We ran PBEsol on HSE06 geometries on Zr on Si's site next to interstitial O in α-quartz SiO2 [P3221] (charge -1, spin 1/2, about C1 symmetry, nucleus: O with 2 Si at 1.59 to 1.62 Å, 2.57 Å from the atom with the most spin) and found that its isotropic ¹⁷O hyperfine coupling a is -15.9 MHz, its axial ¹⁷O hyperfine coupling b (A∥ = a + 2b) is -3.88 MHz, its quadrupole coupling eQVzz/h of ¹⁷O is -5.25 MHz and its net spin on the atom (in its Voronoi cell) is 0.024 electrons.

We ran r2SCAN on F trapped at a vacancy of C in WC [P-6m2] (F next to 6 W and 8 C) and found that its vibrational energy ħω of F in the fixed host (lowest of three modes) is 43 meV, its vibrational energy ħω of F in the fixed host (middle of three modes) is 43 meV and its vibrational energy ħω of F in the fixed host (highest of three modes) is 43 meV.

When an O atom (bonded to 1 In and 3 Zn; 3.69 Å from the defect) at interstitial H (charge -1; as a hydroxyl; nearest metals Zn at 2.4 Å, Zn at 2.4 Å, Zn at 2.7 Å, Zn at 2.7 Å and Zn at 3.0 Å) in amorphous In-Zn mixed oxide with a molar In-to-Zn ratio of 1:5 is calculated with r2SCAN (remark: such values missed their lab check; a learned potential made the glass; it may ionize in a larger cell; metals trap two of the electrons, and in HSE06 such forms are almost never as stable as charge +1; includes a lasting rearrangement of the glass), the quadrupole coupling C_Q of ¹⁷O is 3.59 MHz and the field-gradient asymmetry η is 0.48.

We ran PBEsol on r2SCAN geometries on Al on Hf's site at the coherent twin boundary through the cations on (111) in HfN [Fm-3m] (remark: not checked against measurements) and found that its segregation energy (on the site nearest the fault plane, negative if bound) is 1.344 eV and its segregation energy (on the lowest site near the fault, negative if bound) is -0.108 eV.

When the protolytic elimination of HF from PtF₆ + HCl to form PtClF₅ in the gas phase is calculated with PW6B95-D3(BJ)//ωB97X-D3(BJ) (remark: the same calculation in ωB97M-V missed its lab check on activation energies; strong spin-orbit coupling is left out), the transition-state enthalpy at 298 K (relative to the separated reactants, triplet path, step 2 of 2) is -9.3 kJ/mol.

When a carbon-for-nitrogen substitution (CN) in AlN (charge +4, Cs symmetry, local vibrational mode: the only one, mainly a stretch of N-C) is calculated with r2SCAN, the share of the mode's kinetic energy (on the defect's C) is 0.56, the share of the mode's kinetic energy (on an N 1.29 Å from the defect's C) is 0.44 and the angle of the motion from the c axis (for the defect's C) is 31 degrees.

When a Ga atom (bonded to 5 O; to 4 O without the defect; 2.54 Å from the defect) at interstitial H (charge -1; as a hydroxyl; nearest metals Zn at 2.5 Å, Ga at 2.5 Å, Zn at 2.6 Å, Ga at 2.7 Å and Zn at 2.8 Å) in a-InGaZnO (In:Ga:Zn = 1:1:2) is calculated with r2SCAN (remark: not checked against measurements; a learned potential made the glass; metals trap two of the electrons, and in HSE06 such forms are almost never as stable as charge +1; includes a lasting rearrangement of the glass; without the cell's charged background, about 0.2 eV higher per unit of positive charge; with the core hole its sign may differ), the initial-state Ga 1s binding-energy shift (relative to its element's mean in the defect-free film) is -0.18 eV and the initial-state Ga 1s binding-energy shift (relative to the same atom without the defect) is -0.20 eV.

When the O primary knock-on atom (PKA) in InGaZnO₄ (layered, Ga/Zn-ordered structure, axes b < a < c, bonded to 3 In and 1 Zn, 182-atom cell at 0 K, kicked along [-0.12 -1 0.98], 48° from pointing at a bonded neighbour, on a line that passes 0.6 Å from the Ga atom 4.5 Å ahead, one trajectory after a recoil of 15.7 eV) is calculated with r2SCAN molecular dynamics, the final distance of the struck atom from its site is 3.5 Å.